Computed values

compound & space group & system & method & remark & result \\
\hline
h-boron nitride & - & Ti interstitial defect (Ti$_{\mathrm{i}}$) & r²SCAN+rVV10 with HSE06 band edges & a lower state may be missing; less sure for a partly filled d or f shell; an unsure finite-size correction; the host's gap may be too narrow & (2+/+) thermodynamic transition level above the valence band edge 1.46 eV; (2+/+) thermodynamic transition level below the conduction band edge 4.05 eV \\
substitutional Ag on the Pt site in freestanding 1T-PtSe$_2$ monolayer & - & - & r²SCAN+rVV10 with spin–orbit coupling & depends on the cell's size; such values missed their lab check & (-/2-) thermodynamic transition level above the valence band edge 1.91 eV; (-/2-) thermodynamic transition level below the conduction band edge -0.52 eV; (-1/-2) charge transition level relative to the vacuum level -3.84 eV \\
β-carborundum & - & Si vacancy (V$_{\mathrm{Si}}$), total magnetic moment 0 μB for q = 0 and 1 μB for q = -1, metastable configuration at q = -1 & r2SCAN & the spin is unsure; may be a broken-symmetry spin state; this method missed its lab check & (0/-) thermodynamic transition level above the valence band edge 1.17 eV; (0/-) thermodynamic transition level below the conduction band edge 0.55 eV \\
rhombohedral yttrium oxide fluoride & R$\bar{3}$m, no. 166 & As interstitial defect (As$_{\mathrm{i}}$) & HSE06 & a lower state may be missing; the host's gap may be too narrow; this method missed its lab check & (+/-) thermodynamic transition level above the valence band edge 3.77 eV; (+/-) thermodynamic transition level below the conduction band edge 2.86 eV \\
A-type lanthanum sesquioxide & - & vacancy–N complex (V$_{\mathrm{O}}$–N$_{\mathrm{O}}$), ground-state structure at each charge state q & r2SCAN & not checked against measurements & (0/-) thermodynamic transition level above the valence band edge 3.67 eV; pressure coefficient of the (0/-1) charge transition level with respect to the valence band edge 22 meV/GPa; pressure dependence of the (0/-1) level depth below E$_C$, d(E$_C$ − E$_T$)/dP -20 meV/GPa \\
Li_i (intralayer) in free-standing monolayer 2H-MoTe$_2$ & - & - & r²SCAN+rVV10 with spin–orbit coupling & such values missed their lab check & (-/2-) thermodynamic transition level above the valence band edge 1.53 eV; (-/2-) thermodynamic transition level below the conduction band edge -0.50 eV; (-1/-2) charge transition level relative to the vacuum level -3.41 eV \\
adatom of H on free-standing monolayer MoS2 (2H) under 2% biaxial compression & - & - & HSE06 & such values missed their lab check & (+/0) thermodynamic transition level above the valence band edge 1.24 eV; (+/0) thermodynamic transition level below the conduction band edge 1.26 eV; (+1/0) charge transition level relative to the vacuum level -5.04 eV; (0/-) thermodynamic transition level above the valence band edge 2.08 eV; (0/-) thermodynamic transition level below the conduction band edge 0.42 eV; (0/-1) charge transition level relative to the vacuum level -4.20 eV \\
quartz-type germanium(IV) oxide & - & Ge-site Zn (Zn$_{\mathrm{Ge}}$) & r²SCAN with HSE06 band edges + a polaron self-interaction correction & may be too deep; the host's gap may be too narrow; the carriers probably lie mostly on the host's atoms & (-/2-) thermodynamic transition level above the valence band edge 3.52 eV; (-/2-) thermodynamic transition level below the conduction band edge 1.96 eV \\
tungstenite (tungsten(IV) sulfide) & P6$_3$/mmc, no. 194 & H interstitial defect (H$_{\mathrm{i}}$) & HSE06 & a charge may not be stable; not checked against measurements & (+/0) thermodynamic transition level above the valence band edge 1.00 eV; (+/0) thermodynamic transition level below the conduction band edge 0.59 eV; (0/-) thermodynamic transition level above the valence band edge 1.19 eV; (0/-) thermodynamic transition level below the conduction band edge 0.40 eV \\
ferroelectric lithium metaniobate & - & Nb-site Na (Na$_{\mathrm{Nb}}$) & r²SCAN with HSE06 band edges & the host's gap is unsure; the carriers probably lie mostly on the host's atoms & (+/0) thermodynamic transition level above the valence band edge 1.71 eV; (+/0) thermodynamic transition level below the conduction band edge 3.32 eV; (0/4-) thermodynamic transition level above the valence band edge 1.88 eV; (0/4-) thermodynamic transition level below the conduction band edge 3.15 eV \\
single Sn impurity atom in glassy SiOₓ with x = 1.5 & - & averaged over cells with only the lowest-energy site of each counted & r2SCAN & not checked against measurements; the glass is a bond-switching model & (2+/+) thermodynamic transition level above the valence band edge 0.11 eV; (+/0) thermodynamic transition level above the valence band edge 1.30 eV \\
monoclinic HfO2 & P21/c & interstitial Co, net spin 0 μB at charge -1 and 1 μB at charge -2 & HSE06 & one charge is never the lowest (negative U) & (-/2-) thermodynamic transition level above the valence band edge 5.62 eV; (-/2-) thermodynamic transition level below the conduction band edge 0.10 eV \\
monoclinic ZrO2 & P21/c & interstitial K & r²SCAN with HSE06 band edges + a polaron self-interaction correction & a lower state may be missing; the host's gap may be too narrow & (+/0) thermodynamic transition level above the valence band edge 4.50 eV; (+/0) thermodynamic transition level below the conduction band edge 0.70 eV \\
β-Si3N4 & P63/m & interstitial Ag, in its lowest form at each charge & HSE06 & not checked against measurements & (+/0) thermodynamic transition level above the valence band edge 4.49 eV; pressure coefficient of the (+1/0) charge transition level with respect to the valence band edge 5 meV/GPa; pressure dependence of the (+1/0) level depth below E$_C$, d(E$_C$ − E$_T$)/dP 8 meV/GPa \\
substitutional C on the Se site in freestanding 1T-HfSe$_2$ monolayer & - & - & r²SCAN+rVV10 & such values missed their lab check & (2+/+) thermodynamic transition level above the valence band edge -0.33 eV; (2+/+) thermodynamic transition level below the conduction band edge 1.28 eV; (+2/+1) charge transition level relative to the vacuum level -6.22 eV \\
ScAl7N8 & Cm & Na on Sc's site, an ordered alloy & r²SCAN with HSE06 band edges + a polaron self-interaction correction & the host's gap may be too narrow & (-/2-) thermodynamic transition level above the valence band edge 2.43 eV; (-/2-) thermodynamic transition level below the conduction band edge 2.92 eV \\
YAl$_3$N$_4$ & Cm, no. 8 & Al-site Ni (Ni$_{\mathrm{Al}}$), chemically ordered alloy, 2a site, 4 N neighbors, mean bond length 1.96 Å & HSE06 & less sure for a partly filled d or f shell; the host's gap may be too narrow; this method missed its lab check & (3+/0) thermodynamic transition level above the valence band edge 0.66 eV; (3+/0) thermodynamic transition level below the conduction band edge 3.08 eV; (0/-) thermodynamic transition level above the valence band edge 1.06 eV; (0/-) thermodynamic transition level below the conduction band edge 2.68 eV; (-/2-) thermodynamic transition level above the valence band edge 2.83 eV; (-/2-) thermodynamic transition level below the conduction band edge 0.91 eV \\
wurtzite aluminium nitride & - & Si–Si complex (Si$_{\mathrm{Al}}$–Si$_{\mathrm{Al}}$), ground-state structure at each charge state q & r2SCAN & the pair may not be bound; not checked against measurements & (2+/0) thermodynamic transition level above the valence band edge 4.24 eV; pressure coefficient of the (+2/0) charge transition level with respect to the valence band edge 21 meV/GPa; pressure dependence of the (+2/0) level depth below E$_C$, d(E$_C$ − E$_T$)/dP 21 meV/GPa \\
O_i in a-In-Ga-O (In:Ga = 1:5) & - & where at net charge 0 the defect is a peroxide dumbbell, its two O ends bound to Ga at 1.97/2.01 Å and 1.92/2.02 Å respectively & HSE06 & a learned potential made the glass; not checked against measurements, and a related check on crystals missed; one site in one model & (0/2-) thermodynamic transition level above the valence band edge 1.76 eV \\
diamond cubic Si & Fd-3m & Ge on Si's site next to a vacancy of Si, net spin 0 μB at charge 0 and 1 μB at charge -1, in a metastable form at charge -1 & HISS & the spin is unsure; this method missed its lab check & (0/-) thermodynamic transition level above the valence band edge 0.88 eV; (0/-) thermodynamic transition level below the conduction band edge 0.54 eV \\
N on O's site in amorphous In-Ga-Zn oxide (In:Ga:Zn = 10:1:1) & - & at an O site originally bonded to Ga at 1.83 Å, Zn at 1.94 Å, In at 2.13 Å & HSE06 (relaxed in HSE06) & a learned potential made the glass; not checked against measurements, and a related check on crystals missed; one site in one model; may include the glass's own relaxation; the glass itself moved as HSE06 relaxed it & (+/-) thermodynamic transition level above the valence band edge 1.84 eV \\
InGaZnO$_4$ (indium gallium zinc oxide) & P2/m, no. 10 & O-site N (N$_{\mathrm{O}}$), cation-ordered structure, O site coordinated by 3 In + 1 Zn (mean distance 2.12 Å), total magnetic moment 0 μB for q = +5 and 1 μB for q = +4 & HISS & it has rearranged away from the named sites; an unsure charge correction; this method missed its lab check & (5+/4+) thermodynamic transition level above the valence band edge 0.65 eV; (5+/4+) thermodynamic transition level below the conduction band edge 3.39 eV \\
Cr_i (intralayer) in free-standing monolayer 2H-MoSe$_2$ & - & - & rev-vdW-DF2 & the same atoms are lower as another defect; such values missed their lab check & (2+/+) thermodynamic transition level above the valence band edge -0.25 eV; (2+/+) thermodynamic transition level below the conduction band edge 1.75 eV; (+2/+1) charge transition level relative to the vacuum level -5.79 eV; (+/0) thermodynamic transition level above the valence band edge 0.63 eV; (+/0) thermodynamic transition level below the conduction band edge 0.87 eV; (+1/0) charge transition level relative to the vacuum level -4.91 eV \\
WO$_3$ (tungstia) & P2$_1$/c, no. 14 & As interstitial defect (As$_{\mathrm{i}}$) & DD-RSH-CAM + a hydrogenic model with r²SCAN's band mass & a lower state may be missing; this method missed its lab check & (3+/2+) thermodynamic transition level above the valence band edge 3.78 eV; (3+/2+) thermodynamic transition level below the conduction band edge 0.11 eV; (2+/+) thermodynamic transition level above the valence band edge 3.84 eV; (2+/+) thermodynamic transition level below the conduction band edge 0.05 eV; (+/0) thermodynamic transition level above the valence band edge 3.88 eV; (+/0) thermodynamic transition level below the conduction band edge 0.01 eV \\
diamond-cubic germanium & Fd$\bar{3}$m, no. 227 & substitutional Zr dopant (Zr$_{\mathrm{Ge}}$) & DD-RSH-CAM & an unsure finite-size correction; spin-orbit coupling matters here, and is left out; less sure for a partly filled d or f shell; a charge may not be stable; this method missed its lab check & (0/-) thermodynamic transition level above the valence band edge 0.67 eV; (0/-) thermodynamic transition level below the conduction band edge 0.05 eV \\
HfZrO$_4$ (hafnium zirconate) & Cmmm, no. 65 & Hf-site Mg (Mg$_{\mathrm{Hf}}$) & DD-RSH-CAM & - & (2+/+) thermodynamic transition level above the valence band edge 1.25 eV; (2+/+) thermodynamic transition level below the conduction band edge 5.20 eV; (+/-) thermodynamic transition level above the valence band edge 1.56 eV; (+/-) thermodynamic transition level below the conduction band edge 4.89 eV; (-/2-) thermodynamic transition level above the valence band edge 1.72 eV; (-/2-) thermodynamic transition level below the conduction band edge 4.73 eV \\
O2 on S's site in free-standing monolayer GaS & - & - & HSE06 & such values missed their lab check & (0/-) thermodynamic transition level above the valence band edge 3.42 eV; (0/-) thermodynamic transition level below the conduction band edge -0.18 eV; (0/-1) charge transition level relative to the vacuum level -3.36 eV \\
C_Cl in free-standing monolayer β-ZrNCl & - & - & r²SCAN+rVV10 with spin–orbit coupling & such values missed their lab check & (0/-) thermodynamic transition level above the valence band edge 2.31 eV; (0/-) thermodynamic transition level below the conduction band edge -0.12 eV; (0/-1) charge transition level relative to the vacuum level -4.63 eV; (-/2-) thermodynamic transition level above the valence band edge 3.04 eV; (-/2-) thermodynamic transition level below the conduction band edge -0.85 eV; (-1/-2) charge transition level relative to the vacuum level -3.90 eV \\
zincblende indium monophosphide & F$\bar{4}$3m, no. 216 & In-site Au (Au$_{\mathrm{In}}$), N↑ − N↓ equivalent to 2 μB at q = 0 and 1 μB at q = -1 & HSE06 & the spin is unsure & (0/-) thermodynamic transition level above the valence band edge 0.47 eV; (0/-) thermodynamic transition level below the conduction band edge 0.88 eV \\
wurtzite GaN & P63mc & interstitial O, net spin 1 μB at charge -1 and 0 μB at charge -2, in a metastable form at charge -1 & HSE06 & one charge is never the lowest (negative U) & (-/2-) thermodynamic transition level above the valence band edge 1.79 eV; (-/2-) thermodynamic transition level below the conduction band edge 1.42 eV \\
alpha-aluminum(III) oxide & R$\bar{3}$c, no. 167 & Co interstitial defect (Co$_{\mathrm{i}}$), total magnetic moment 2 μB for q = +3 and 3 μB for q = +2, metastable configuration at q = +3 & DD-r²SCAN & a lower electronic state was found & (3+/2+) thermodynamic transition level above the valence band edge 1.57 eV; (3+/2+) thermodynamic transition level below the conduction band edge 8.58 eV \\
Dy2O3 & Ia-3 & interstitial Cu & HSE06 & a lower state may be missing; the carriers may be the host's own; less sure for a partly filled d or f shell; the host's gap may be too narrow; this method missed its lab check & (2+/+) thermodynamic transition level above the valence band edge 1.27 eV; (2+/+) thermodynamic transition level below the conduction band edge 4.20 eV; (+/-) thermodynamic transition level above the valence band edge 4.77 eV; (+/-) thermodynamic transition level below the conduction band edge 0.70 eV \\